conversion of one RuCl4(g) with 2 SiH4(g) to Ru(s), releasing 2 SiCl2(g) and 4 H2(g)
functional: r2SCAN+rVV10//rev-vdW-DF2
remark: this method missed its lab check, putting depositions too far uphill
electronic reaction energy: -1.69 eV
reaction free energy with each gas at 1 bar (200 °C): -3.65 eV
reaction free energy with each gas at 1 bar (300 °C): -4.02 eV
reaction free energy with each gas at 1 bar (400 °C): -4.40 eV

reaction MoHCp(CO)3(g) + 5 HCOOH(g) → Mo(s) + 13 CO(g) + 8 H2(g)
functional: RPBE//rev-vdW-DF2
remark: this method missed its lab check, putting depositions too far uphill
electronic reaction energy: 12.47 eV
reaction free energy with each gas at 1 bar (200 °C): 0.31 eV
reaction free energy with each gas at 1 bar (300 °C): -1.77 eV
reaction free energy with each gas at 1 bar (400 °C): -3.86 eV